DFT results

According to r2SCAN+rVV10, Ga₂AlN₂P (space group P3m1) (under 10 GPa) has a DOS near E_F (about ±0.2 eV) of 0.084 states/eV per atom.
At the SevenNet-0 (machine-learned potential) level, CsBe4As3 (space group P4/mmm) shows a lowest zone-center optical phonon frequency (negative if imaginary) of 49.91 cm^-1.